First-principles data

Compound & Symmetry & System & Theory & Result \\
\hline
CaRh & Cmcm & - & DFT-r2SCAN & v$_{F}$ (rms) 5.44 10⁵ m/s; plasma frequency along the a axis 1.19 eV; plasma frequency along the b axis 4.85 eV; intraband plasma frequency for c-axis polarisation 5.07 eV \\
Sc3GaO6 & R-3 & - & DD-RSH-CAM with spin-orbit coupling & calculated lowest direct band-to-band transition energy minus band gap in DD-RSH-CAM 0.09 eV \\
SbS$_{2}$ & C2/m, No. 12 & - & an optimally tuned hybrid with spin-orbit coupling & calculated E$_{g}$ 1.69 eV \\
sodium lithium antimonide NaLi$_{2}$Sb & Fm$\bar{3}$m, No. 225 & (111) slab & r2SCAN+rVV10 & surface formation energy 0.55 J m-2 \\
NaLa(CO$_{3}$)$_{2}$ & Pmc2$_{1}$, No. 26 & - & DFT-r2SCAN & bulk modulus 76 GPa \\
Ca$_{6}$Si$_{2}$O & P2$_{1}$/c, No. 14 & - & QSGW with the vertex & quasiparticle band gap from QSGW including vertex corrections 0.99 eV; vertex-corrected QSGW direct band gap 1.32 eV \\
Cd2Nb2O7 & Fd-3m & neutral O vacancy & DFT-r2SCAN & net magnetic moment of the vacancy supercell relative to the pristine supercell 0.00 Bohr magnetons \\
wurtzite-stannite copper cadmium germanium sulfide & Pmn2$_{1}$, No. 31 & - & r2SCAN, with the LDA for the positron & positron lifetime in the defect-free lattice 203 ps \\
barium silver telluride Ba$_{2}$Ag$_{2}$Te$_{3}$ & R$\bar{3}$m, No. 166 & - & DFT-HSE06 & calculated E$_{g}$ 2.07 eV \\
CoGa$_{7}$Si$_{8}$O$_{28}$ & P1, No. 1 & - & DFT-HSE06 & calculated E$_{g}$ 3.58 eV \\
rhodium boride Rh$_{5}$B$_{4}$ & P6$_{3}$/mmc, No. 194 & (0001) slab & DFT-r2SCAN & surface formation energy 1.84 J m-2 \\
MgGe$_{2}$O$_{5}$ & Cmcm, No. 63 & - & DFT-r2SCAN & atomic volume 10.6 Å3/atom \\
GdZrCu4Si4 & P4/mmm & compare: mixture & BEEF-vdW against the same mixture relaxed again & formation energy from competing phases (BEEF-vdW) 17 meV per atom \\
magnesium gallium fluoride MgGaF$_{5}$ & C2/c, No. 15 & - & DFT-r2SCAN & atomic volume 11.8 Å3/atom \\
tetragonal RaY2O2 & #139 & (102) slab & r2SCAN+rVV10 & surface formation energy 0.75 J m-2 \\
tetragonal SmCu2Ga2 & #129 & - & DFT-r2SCAN & elongation of the Wulff shape 1; flatness of the equilibrium crystal shape 1.01; Wulff area ratio A$_{hkl}$/A$_{total}$ for the dominant form 37 %; area-averaged γ of the equilibrium crystal shape (ECS) 1.35 J m-2; E$_{f}$ of a 5 nm nanoparticle -0.315 eV atom⁻¹; equilibrium morphology sphericity 0.96 \\
KTlGeTe$_{5}$ & I4/mcm, No. 140 & - & r2SCAN+rVV10 & ρ 6.00 g cm⁻³; signed distance to the hull of all other phases (positive above) -4 meV per atom; cohesive energy per atom 2.87 eV atom⁻¹ \\
Pd$_{7}$Au$_{5}$ intermetallic & C2/m, No. 12 & $\mathrm{Ni_{i}}$ center & DFT-r2SCAN & Ni binding energy (one added atom) -2.16 eV; relaxation volume of one Ni interstitial 20.4 Å³; change in total magnetization of the cell upon insertion of one Ni atom 4.6 Bohr magnetons \\
Bi$_{2}$WO$_{4}$(TeO$_{3}$)$_{2}$ & C2/c, No. 15 & - & DD-r2SCANH with spin-orbit coupling & calculated E$_{g}$ 4.08 eV \\
Li$_{3}$Rh$_{2}$Bi$_{2}$ intermetallic & R$\bar{3}$m, No. 166 & (0001) slab & DFT-r2SCAN & work function φ 2.49 eV \\
MgHg12 & Im-3 & - & r2SCAN+rVV10 & ρ 13.05 g cm⁻³; cohesive energy per atom 0.85 eV atom⁻¹; N(E$_{F}$) 0.33 per eV per atom \\
Nb$_{2}$As$_{4}$O$_{15}$ & P2$_{1}$, No. 4 & - & an optimally tuned hybrid (PBE-based, with a spin-orbit correction) & calculated E$_{g}$,dir − E$_{g}$,fund (OT hybrid functional) 0.07 eV \\
sodium zinc oxide Na$_{6}$ZnO$_{4}$ & P6$_{3}$mc, No. 186 & - & DFT-r2SCAN & ρ 3.11 g cm⁻³; signed distance to the hull of all other phases (positive above) -7 meV per atom; cohesive energy per atom 3.22 eV atom⁻¹ \\
indium aluminum nitride In$_{3}$AlN$_{4}$ & Cm, No. 8 & - & an optimally tuned hybrid with spin-orbit coupling & calculated E$_{g}$ 1.43 eV \\